DFT results

Calculations on a neutral O vacancy in SnGeSiO6 (space group P312) (27-atom cell, chemical potentials of the pure elements) with r²SCAN yield a formation enthalpy of 5.08 eV.
Calculations on NaAg3Al2B2S8 (space group C2) with GGA-PBEsol yield an Ag–neighbour distance averaged over the 4 closest atoms of 2.545 Å and a Na–neighbour distance averaged over the 4 closest atoms of 2.564 Å.
Calculations on a Ga-for-Si substitution (site 1 of 3) in Ca2Pt3ZnSi4 (space group C222) (1 of 12 replaced) with r²SCAN yield a D(E) averaged from about 0.4 eV below to about 0.4 eV above EF of 0.375 states/eV per atom.
Calculations on Sc4Pd2AgIn (space group R-3m) with r2SCAN+SOC yield a D(E) averaged from about 0.4 eV below to about 0.4 eV above EF of 0.696 states/eV per atom.